Computed values

RPBE on r2SCAN geometries run on hcp Ru0.917Mo0.083 random alloy with an I2 stacking fault on (0001), in the absence of segregation (remark: the same calculation in r2SCAN missed its lab check) finished: stacking fault energy = 556 mJ/m²
DFT (r2SCAN) run on cubic GaAs (F-43m, no. 216), (111) CTB, rotational twin (remark: not checked against measurements) finished: fault energy per unit area = 25.1 mJ/m², unrelaxed fault energy = 26.0 mJ/m²